First-principles data

formula & space group & case & theory & remark & result \\
\hline
one Cu atom on free-standing pristine monolayer 1H-MoSe2 & - & - & r2SCAN+rVV10 & not checked against measurements & through-plane migration barrier across the sheet from the landing site 2.04 eV \\
gaseous W(NtBu)(NMe2)2 & - & name: (tert-butylimido)bis(dimethylamido)tungsten & binary-encounter-Bethe (BEB) theory on Hartree-Fock orbitals with an ωB97M-V threshold & not checked against measurements; Hartree-Fock's electronic state may differ from DFT's & maximum total electron ionization cross section σ_max 34.0 Å²; electron energy at the ionization cross section maximum 74 eV \\
initially pristine α-Al₂O₃(0001) with HCl adsorbed at 10.2 nm⁻² & - & A = 1.37 nm² per surface cell & r2SCAN+rVV10 & a rebuilt layer, which a real surface needn't reach; from a provisional projection & initial-state average ICOHP of the back bonds to Al left unbroken, for surface O that gains 1 added H neighbours -5.44 eV; post-modification mean ICOHP of surviving back bonds to Al at surface O bonded to 1 added H -4.81 eV \\
clean (110) surface of InP following HCl adsorption to a coverage of 4.1 molecules/nm² & - & removal of one surface atom as PCl3(g), A = 1.47 nm² per surface cell & r2SCAN+rVV10 & not checked against measurements; an upper bound & ΔE_removal at the most favorable site found, with any ligands drawn from the surface 6.02 eV \\
CH₃CH_ads → CH₃_ads + CH_ads step on the Ru/Si-terminated surface of CsCl-type RuSi(110) & - & - & optB88-vdW//rev-vdW-DF2 & the same calculation in rev-vdW-DF2 missed its lab check & activation barrier relative to the adsorbed reactant 1.12 eV \\
Cl atom elimination from IrCl₂ upon gas-phase electron capture to leave the IrCl⁻ anion & - & - & CCSD(T)//ωB97X-D3(BJ) & not checked against measurements; a ground state's spin is unsure & thermochemical reaction threshold ΔE(0 K) 1.97 eV \\
the reaction SiBr4* → SiBr3* + Br* on Si-terminated NbSi2(10-12) & - & - & r2SCAN+rVV10//rev-vdW-DF2 & not checked against measurements & surface reaction energy ΔE, each adsorbate in its own cell -1.49 eV \\
molybdenum & #229 & step along [001] on the (110) surface, no reconstruction, monolayer-high, from the (750) vicinal surface with 13.3 Å wide terraces & PBEsol & such dipoles came out smaller than the few measured ones & dipole moment per step-edge period μ_step (positive for a work function decrease) 0.253 D \\
rock-salt TiN & Fm-3m & Pd migration by the vacancy mechanism, path: the lowest for long-range travel, on Ti's site, paired with a vacancy of Ti & PBEsol & a rival form or path lies close; not checked against measurements & migration volume (positive if pressure raises the barrier) 5.1 Å³; minimum ∂Em/∂ε_biax over orientations, (001) plane, tensile strain positive -183 meV/%; dE_m/dε for in-plane biaxial strain, (001) plane (ε > 0 in tension, max. over orientations) -135 meV/%; smallest signed change in migration barrier per unit tensile strain over all orientations, uniaxial stress along [100] -78 meV/%; upper limit over orientations of the slope of hopping barrier versus tensile strain, uniaxial loading along [100] -39 meV/% \\
lithium metatantalate & #161 & LiNbO₃ structure, under uniaxial tensile stress along [10-10] & r²SCAN & - & true tensile stress at 10% strain 13.2 GPa \\
*Al(CH₃)₃ + *CuI → *Al(CH₃)₃I + *Cu on Al-terminated θ-phase CuAl₂(001) & - & - & rev-vdW-DF2 & this method missed its lab check; only an estimate, as no saddle converged; further bonds break past the saddle & activation energy Ea (reference: reactants adsorbed separately) 0.69 eV \\
ion-pair process e⁻ + CoI(CO)₂ → [CoI(CO)]⁻ + [CO]⁺ + e⁻ (gas phase) & - & - & r2SCAN-D4//ωB97X-D3(BJ) & not checked against measurements & thermochemical reaction threshold ΔE(0 K) 13.09 eV \\